At the r²SCAN level, SnRh6Mo (P4/mmm) (biaxially strained by -2% in the (001) plane) shows an out-of-plane strain ε_⊥ for the (001) orientation of 1.995 %.

According to GGA-PBEsol, GaMnGe (P4/nmm) (biaxially strained by -2% in the (001) plane) has an out-of-plane strain ε_⊥ for the (001) orientation of 1.129 %.

According to GGA-PBEsol, Sm4SbSe3 (I4/mmm) (biaxially strained by -3% in the (001) plane) has an out-of-plane strain ε_⊥ for the (001) orientation of 0.213 %.

According to r²SCAN, Zn4CuCaBaGe3 (P-4m2) (biaxially strained by -3% in the (001) plane) has an out-of-plane strain ε_⊥ for the (001) orientation of 2.740 %.

At the r²SCAN level, Ca2FeO3Cl (P4/nmm) (+1% biaxial strain in the (001) plane) shows an out-of-plane strain ε_⊥ for the (001) orientation of -1.137 %.

At the r²SCAN level, CaTiPb2O6 (P4mm) (+1.5% biaxial strain in the (001) plane) shows an out-of-plane strain ε_⊥ for the (001) orientation of -3.786 %.

According to GGA-PBEsol, CrPd3 (I4/mmm) (-0.8% biaxial strain in the (001) plane) has an out-of-plane strain ε_⊥ for the (001) orientation of 0.954 %.

According to r²SCAN, MgSc4Al5 (P4/mmm) (+1.5% biaxial strain in the (001) plane) has an out-of-plane strain ε_⊥ for the (001) orientation of -2.274 %.

At the r2SCAN+D3(BJ) level, HfTe (P4/nmm) (+3.6% biaxial strain in the (001) plane) shows an out-of-plane strain ε_⊥ for the (001) orientation of -4.015 %.

According to GGA-PBEsol, CoPt7 (I4/mmm) (+1.6% biaxial strain in the (001) plane) has an out-of-plane strain ε_⊥ for the (001) orientation of -1.899 %.

At the r²SCAN level, Al2Cu4NbTi (P4/mmm) (biaxially strained by +1% in the (001) plane) shows an out-of-plane strain ε_⊥ for the (001) orientation of -1.315 %.

According to r²SCAN, Sc4Au3Cu (P4/mmm) (+0.75% biaxial strain in the (001) plane) has an out-of-plane strain ε_⊥ for the (001) orientation of -0.746 %.

According to GGA-PBEsol, Zr2CuSb3 (P-4m2) (biaxially strained by +2% in the (001) plane) has an out-of-plane strain ε_⊥ for the (001) orientation of -1.700 %.

According to HSE, MgC2 (P42/mnm) (biaxially strained by +1.6% in the (001) plane) has an out-of-plane strain ε_⊥ for the (001) orientation of -1.105 %.

According to r²SCAN, Ta3Ge (I-4) (biaxially strained by +1.5% in the (001) plane) has an out-of-plane strain ε_⊥ for the (001) orientation of -1.002 %.

At the GGA-PBEsol level, Pb5CoGd (P4/mmm) (biaxially strained by -1% in the (001) plane) shows an out-of-plane strain ε_⊥ for the (001) orientation of 0.994 %.

At the r²SCAN level, AlZn2Au4 (I4/mmm) (biaxially strained by +1.6% in the (001) plane) shows an out-of-plane strain ε_⊥ for the (001) orientation of -2.731 %.

According to r²SCAN, Co2LiSbSe4 (I-42m) (biaxially strained by -1% in the (001) plane) has an out-of-plane strain ε_⊥ for the (001) orientation of 1.334 %.

At the GGA-PBEsol level, HgGeSe (Pmn21) (+1.2% biaxial strain in the (001) plane) shows an out-of-plane strain ε_⊥ for the (001) orientation of -0.117 %.

At the r²SCAN level, Pt6CrV (P4/mmm) (biaxially strained by -0.75% in the (001) plane) shows an out-of-plane strain ε_⊥ for the (001) orientation of 0.763 %.

According to r²SCAN, Al3Ru2 (I4/mmm) (biaxially strained by -0.5% in the (001) plane) has an out-of-plane strain ε_⊥ for the (001) orientation of 0.390 %.

According to r²SCAN, AuAgPt6 (P4/mmm) (biaxially strained by +1.5% in the (001) plane) has an out-of-plane strain ε_⊥ for the (001) orientation of -2.088 %.

According to HSE, SrMoS4 (I41/amd) (+3% biaxial strain in the (001) plane) has an out-of-plane strain ε_⊥ for the (001) orientation of -1.111 %.

At the GGA-PBEsol level, Pd2USi2 (I4/mmm) (biaxially strained by +2.4% in the (001) plane) shows an out-of-plane strain ε_⊥ for the (001) orientation of -2.430 %.